Q: What does PBE give for cubic W2Fe21C6 (#225)?
A: The lattice constant a is 10.47 Å.
Experiment gives it a = 10.533 Å (D8_4 ordered).

Q: What does PBEsol give for monoclinic Ta2O5 (#8) (+3% shear strain between [100] and [010])?
A: The hole mass (harmonic mean over directions) is 2.277 m_e, the energy relative to the unstrained cell is 2.607 meV/atom and the shear stress is 2.118 GPa.

Task: estimate the rSCAN result for CsBiZr2O6 (P4/mmm).
Answer: theoretical band gap 2.51 eV

Q: What does PBEsol give for hexagonal CuSe (#186)?
A: The density of states within about 0.2 eV of the Fermi level is 0.700 states/eV per atom and the mean Fermi velocity is 4.762 10⁵ m/s.

Task: estimate the r2SCAN result for rhombohedral CsKPtCl3Br3 (#160) (on the lattice of CsRbPtCl3Br3).
Answer: bulk modulus 11 GPa

Q: What does r2SCAN give for rhombohedral InGaNSb (#160) (-2.4% uniaxial strain along [0001])?
A: The density of states within about 0.2 eV of the Fermi level is 0.161 states/eV per atom.

Q: What does MACE-MPA-0 (machine-learned potential) give for tetragonal HfTa (#141) (remark: doubtful: it relaxed to a cell whose proportions differ from the given one's by over 8%)?
A: The volume is 20.2 Å³/atom.

Task: estimate the PET-OMAD-S (machine-learned potential) result for rhombohedral ordered ZnS0.8Se0.2 (#160) (-2.25% uniaxial strain along [11-20]).
Answer: volume 19.6 Å³/atom